DFT results

formula	space group	case	method	remark	result	measured
post-reactive complex for Al(CH3)3 + Si(OCH3)(OSiH3)3 → Al(CH3O)(CH3)2 + Si(CH3)(OSiH3)3 (gas phase)	-	singlet; second reactant: a molecular model of a methoxy group; surface modeled: silica	ωB97X-D3(BJ)	-	entropy at 298 K and 1 bar relative to the separated reactants -238.4 J/(mol K); Al-O distance (additional bond between the two reactants) 1.95 Å; Al-O Mayer bond order (additional bond between the two reactants) 0.47; total Hirshfeld charge on the first reactant's atoms 0.01 e	-
substrate-free cubic CeO2 film (Fm-3m fluorite phase, (100) orientation, 6 cation layers)	-	1 NH3(ads) per side per cell, cell area 29 Å²	HSE06 on r²SCAN+rVV10 geometries	not checked against measurements; sensitive to the arrangement of H	magnitude of the difference between its faces' vacuum levels 0.00 eV; change in ionisation energy from the bare film (from the bulk band edge, mean of both faces) -1.17 eV	-
dissociation of adsorbed Hf(NH)Cl into adsorbed HfNCl and H on the Hf/N-terminated HfN(100) surface	-	-	harmonic transition-state theory on optB88-vdW//rev-vdW-DF2	the same calculation in rev-vdW-DF2 missed its lab check on barriers; the program warned about an electronic state; the barrier may be too low, as DFT didn't follow the whole path	log10 of the forward rate constant in s⁻¹ (200 °C) 1.5; log10 of the forward rate constant in s⁻¹ (300 °C) 3.5; log10 of the forward rate constant in s⁻¹ (400 °C) 4.9; log10 of the backward rate constant in s⁻¹ (300 °C, per site at unit coverages) 5.7	-
gaseous IrH3	-	name: iridium trihydride	ωB97X-D3(BJ)	-	Hirshfeld charge on the Ir atom 0.10 e; Hirshfeld charge on each H atom -0.03 e	-
tantalum carbide (TaC)	Fm-3m	random distribution of O on the C sublattice, 5.8 defects per 100 lattice sites, i.e. 12% of the C sublattice, static lattice, directionally averaged	LDA + Kubo-Greenwood on PBEsol geometries	not checked against measurements	residual resistivity 48.1 μΩ cm; residual resistivity per defect concentration 8.3 μΩ cm per % of sites	-
the aqueous cleavage of the Si-Si bond of SiH(SiH3)(OH)-SiH3 (a cluster model of silicon) by F⁻	-	3 further explicit waters, etchant at 1 mol/L, associative path	ωB97M-V/C-PCM//B3LYP-D4	this method missed its lab check; rough, as its top isn't a saddle	Gibbs energy barrier at 25 °C (largest rise from the reactants or any minimum reached first) 46.5 kJ/mol; log10 of the Eyring rate per bond in s⁻¹ (25 °C, 1 mol/L of etchant) 4.6	-
the reaction SiH3Br* → SiH2Br* + H* on Si-terminated C54-TiSi2(111)	-	-	optB88-vdW//rev-vdW-DF2	the same calculation in rev-vdW-DF2 missed its lab check; the saddle is mainly another motion than the bond's breaking	energy of the transition state relative to the gas-phase reactant -0.17 eV	-
atomic F adsorbed on α-cristobalite SiO2(101) with 4.9 F per nm²	-	at an adsorbate coverage of 0.61 per square nanometre	ωB97M-V//r²SCAN+rVV10	not checked against measurements; a bond of the surface opens	adsorption energy (negative if bound) -0.82 eV; adsorption energy (against half a free F2 molecule) 0.00 eV	-
isolated system of one neutral beryllium atom and one neutral osmium atom	-	state: lowest found, energy reference: free atoms	scalar-relativistic LDA	not checked against measurements	interaction energy (0.15 Å apart) 8881.3 eV; interaction energy (0.2 Å apart) 4891.0 eV; interaction energy (0.25 Å apart) 2976.7 eV; interaction energy (0.3 Å apart) 1945.5 eV; interaction energy (0.35 Å apart) 1324.3 eV; interaction energy (0.4 Å apart) 923.6 eV	-
germanium (Ge)	-	substitutional Cr dopant (CrGe), ground-state structure at each charge state q	DD-r²SCAN	-	transition level above valence band (0/-1) 0.42 eV; pressure coefficient of the transition level's height above the valence band (0/-1) 5 meV/GPa; pressure coefficient of the transition level's depth below the conduction band (0/-1) 43 meV/GPa	Ge (Fd-3m): defect level above the valence band = 0.12 eV (for Cr, 300 K, acceptor)
aqueous [Co(C6H5O7)(OH)(H2O)2]²⁻	-	octahedral, quartet, ligand bound by 1 alcohol OH and 2 carboxyl O, protonated at coordinated alcohol O; ligand, in any protonation state: citrate	ωB97M-V/SMD//B3LYP-D4 with 12 explicit outer waters	-	total intrinsic atomic orbital charge on the outer waters -0.63 e	-
amorphous In-Zn-O with In:Zn = 1:2	-	O atom (bonded to 2 In and 1 Zn; to 3 In and 1 Zn without the defect; 2.98 Å from the defect) at an O vacancy (charge 0; the missing O was bonded to 3 In and 1 Zn; nearest metals In at 1.2 Å, Zn at 2.1 Å, In at 2.3 Å, In at 3.1 Å and In at 3.2 Å)	HSE06 on r²SCAN geometries	such values missed their lab check; a learned potential made the glass; the structure isn't a minimum in HSE06	quadrupole coupling C_Q of ¹⁷O 5.66 MHz	-